crystal; space group; case; theory; result
bismuth tungsten oxide; C2/m; under biaxial strain of -1% in the (100) plane; PET-OMAD-S (machine-learned potential); "energy relative to the unstrained structure 2.261 meV atom⁻¹; average in-plane normal stress (+ tensile, − compressive) -2.625 GPa"
Sn2Pb3Si3; Amm2; -0.75% biaxial strain in the (001) plane; PET-MAD-S 1.6 (machine-learned potential); "energy relative to the unstrained structure 0.764 meV atom⁻¹; average in-plane normal stress (+ tensile, − compressive) -0.523 GPa"
stannite copper cadmium tin selenide; I-42m; uniaxially strained by -3% along [100]; PBEsol; "energy relative to the unstrained structure 2.335 meV atom⁻¹; longitudinal stress in uniaxial tension (+) or compression (−) -0.983 GPa"
Sb2Se2Te; R3m; +2.4% shear strain between [11-20] and [0001]; PET-OMAD-S+D3(BJ) (machine-learned potential); "energy relative to the unstrained structure 1.692 meV atom⁻¹; shearing stress 0.862 GPa"
Zn2SSe; Cm; +1% strain along the [100] axis, no transverse cell relaxation; MACE-MPA-0 (machine-learned potential); "energy relative to the unstrained structure 0.749 meV atom⁻¹; longitudinal stress in uniaxial tension (+) or compression (−) 1.082 GPa"
phosphorus(III) fluoride; Ama2; under biaxial strain of -1.5% in the (100) plane; rev-vdW-DF2; "energy relative to the unstrained structure 1.393 meV atom⁻¹; average in-plane normal stress (+ tensile, − compressive) -0.305 GPa"
In5MnLa; P4/mmm; (100) plane strained biaxially by +1%, remaining dimensions unchanged; PET-OMat-S (machine-learned potential); "energy relative to the unstrained structure 2.080 meV atom⁻¹; average in-plane normal stress (+ tensile, − compressive) 1.257 GPa"
β-chromium heminitride; P-31m; uniaxially strained by +3% along [1-100]; PET-OMat-S (machine-learned potential); "energy relative to the unstrained structure 6.129 meV atom⁻¹; longitudinal stress in uniaxial tension (+) or compression (−) 6.697 GPa"
BiNi9Sb2O3; P-3m1; under +3.6% shear between [0001] and [1-100]; PET-MAD-S 1.6 (machine-learned potential); "energy relative to the unstrained structure 1.461 meV atom⁻¹; shearing stress 0.992 GPa"
Sc2Si4O11; P-1; uniaxially strained by +1.6% along [100]; rev-vdW-DF2; "energy relative to the unstrained structure 1.358 meV atom⁻¹; longitudinal stress in uniaxial tension (+) or compression (−) 2.018 GPa"
H3GaNF3; Aem2; under biaxial strain of +1.5% in the (010) plane; r2SCAN; "energy relative to the unstrained structure 0.634 meV atom⁻¹; average in-plane normal stress (+ tensile, − compressive) 1.248 GPa"
LuGa2Al2; I4/mmm; -1% biaxial strain in the (001) plane; PBEsol; "energy relative to the unstrained structure 1.542 meV atom⁻¹; average in-plane normal stress (+ tensile, − compressive) -1.418 GPa"